## HfPdCu, (110) film, thickness ≈ 7 Å, Co substituted for the outermost Cu
LDA results
density of states within about 0.2 eV of the Fermi energy: 0.981 states/eV per atom
spin polarization near EF: -48.52 %
largest single-site spin moment (m_max): 0.955 μ_B

## (001) YbAu3 surface (Pmmn, #59), d_slab = 10.4 Å
HSE06 results
remark: doubtful
density of states within about 0.2 eV of the Fermi energy: 0.281 states/eV per atom

## (100) Pt5Sn surface (C2/m, #12), d_slab = 12.5 Å
r²SCAN results
density of states within about 0.2 eV of the Fermi energy: 0.850 states/eV per atom

## Hf2Ta2NbC5 (I4/mmm), (110) surface, 9.0 Å film
PBEsol results
density of states within about 0.2 eV of the Fermi energy: 0.209 states/eV per atom

## ZrAuIn (P-62m, #189)
PBEsol results
density of states within about 0.2 eV of the Fermi energy: 0.528 states/eV per atom
Hill-averaged shear modulus GH: 56.00 GPa
Young's modulus (Voigt–Reuss–Hill average): 147.3 GPa
second-order elastic constant C11: 205.9 GPa
second-order elastic constant C12: 87.12 GPa
second-order elastic constant C13: 111.3 GPa

## (001) TiVGe surface (P4/nmm, #129), d_slab = 7.0 Å
PBEsol results
density of states within about 0.2 eV of the Fermi energy: 1.233 states/eV per atom
spin polarization near EF: 39.35 %
largest single-site spin moment (m_max): 0.659 μ_B

## W3Mo2Ni (Amm2, #38)
r²SCAN results
density of states within about 0.2 eV of the Fermi energy: 0.742 states/eV per atom

## Mg4IrPdIn2 (P-6m2, #187)
HSE12 results
density of states within about 0.2 eV of the Fermi energy: 0.400 states/eV per atom